DFT results

Task: estimate the PBEsol on HSE06 geometries result for a complex of Hf-site Y and Hf-site Ti (YHf–TiHf) in m-hafnium dioxide (charge 0, spin 1/2, about C1 symmetry, nucleus: O with 3 Hf at 2.16 to 2.19 Å and 1 O at 2.26 Å, with the most spin) (remark: a lower, rearranged state exists).
Answer: isotropic ¹⁷O hyperfine coupling a -33.2 MHz, axial ¹⁷O hyperfine coupling b (A∥ = a + 2b) -79.7 MHz, quadrupole coupling eQVzz/h of ¹⁷O -7.37 MHz and net spin on the atom (in its Voronoi cell) 0.509 electrons

Q: What does HSE06 give for a complex of O-site N and Al-site Mg (NO–MgAl) in sapphire (aluminium oxide) (charge -1, spin 1/2, about C1 symmetry, nucleus: O with 4 Al at 1.85 to 1.97 Å, 2.66 Å from the atom with the most spin)?
A: The isotropic ¹⁷O hyperfine coupling a is -11.9 MHz, the axial ¹⁷O hyperfine coupling b (A∥ = a + 2b) is -4.66 MHz, the quadrupole coupling eQVzz/h of ¹⁷O is 2.31 MHz, the field-gradient asymmetry η is 0.41, the net spin on the atom (in its Voronoi cell) is 0.026 electrons and the net s spin on the atom (in its PAW sphere) is 0.002 electrons.

Q: What does DD-PBE0 on HSE06 geometries give for Nb on Zr's site in monoclinic ZrO2 (space group P21/c) (charge -1, spin 1, about C1 symmetry, nucleus: O with 3 Zr at 2.15 to 2.22 Å and 1 Nb at 2.28 Å, 2.28 Å from the atom with the most spin)?
A: The isotropic ¹⁷O hyperfine coupling a is 0.60 MHz, the axial ¹⁷O hyperfine coupling b (A∥ = a + 2b) is 1.46 MHz, the quadrupole coupling eQVzz/h of ¹⁷O is 0.44 MHz and the net spin on the atom (in its Voronoi cell) is 0.046 electrons.